First-principles data

r2SCAN+rVV10 gives monoclinic SnI3Cl [#4] a normalized first moment of the occupied Cl 3p projected density of states about the VBM of -2.53 eV.